Calculated properties

We ran r²SCAN on VCo [P2/m, no. 10] and found that its average first-shell bond length around the Co site is 2.562 Å.